At the r2SCAN+rVV10 level, the non-polar Pbcn phase of Hf0.5Zr0.5O2 (lattice-matched to the polar phase's (001) plane under -2% biaxial strain, own minimum-energy orientation, cation disorder from a single Hf16Zr16O64 SQS) shows an average QTAIM atomic charge of Hf of 2.73 e, an average QTAIM atomic charge of Zr of 2.70 e and an average QTAIM atomic charge of O of -1.36 e.